Simulation summary

Q: What does r2SCAN+rVV10 give for the band of the O-H stretch of weakly hydrogen-bonded OH bonded to Si (2 modes per cell) at the reacting site before the step O-HfCl3* + H2O2 → O-HfCl2(OOH)* + HCl (earlier: HfCl4 binds at O-H and loses Cl as HCl) on SiO2(101) (α-cristobalite, 4.9 single silanols/nm²) (1.6 nm² cell) (remark: such values missed their lab check in r2SCAN+rVV10)?
A: The harmonic wavenumber of the band's lowest mode is 3776 cm-1 and the harmonic wavenumber of the band's highest mode is 3783 cm-1.

Task: estimate the r2SCAN+rVV10 result for the band of the rock of CH3 bonded to Al (the higher in wavenumber of 2 such; 2 modes per cell) at the reacting site after the step O-H* + AlMe3 → O-AlMe2* + CH4 on a-InGaZnO4 (6.9 OH/nm²) (1.2 nm² cell) (remark: such values missed their lab check in r2SCAN+rVV10; one small patch, and a learned potential made the glass; the product may have lower forms).
Answer: harmonic wavenumber of the band's lowest mode 697 cm-1, harmonic wavenumber of the band's highest mode 708 cm-1, harmonic wavenumber (as seen by a field normal to the surface) 708 cm-1 and harmonic wavenumber (as seen by a field parallel to the surface) 701 cm-1

Task: estimate the r2SCAN+rVV10 result for the band of the N-H stretch of NH bonded to two Si (2 modes per cell) at the reacting site after the step N-H* + Hf(NMe2)4 → N-Hf(NMe2)3* + HNMe2 on β-Si3N4(10-10) with 4.5 NH2 and 4.5 NH per nm² (1.3 nm² cell) (remark: such values missed their lab check in r2SCAN+rVV10; the product may have lower forms).
Answer: harmonic wavenumber of the band's lowest mode 3534 cm-1 and harmonic wavenumber of the band's highest mode 3557 cm-1

Task: estimate the r2SCAN+rVV10 result for the band of the antisymmetric Ge-H stretch of GeH3 bonded to Si (mixed with the antisymmetric Ge-H stretch of GeH3 bonded to Ge; 2 modes per cell) at the reacting site after the step Ge2H6(g) → GeH3* + GeH3* (at the two atoms of one dimer (bare Si and bare Ge)) on Si(001)-(2×1) surface terminated with hydrogen except at the reaction site (2.4 nm² cell) (remark: the product may have lower forms).
Answer: harmonic wavenumber of the band's lowest mode 2133 cm-1 and harmonic wavenumber of the band's highest mode 2137 cm-1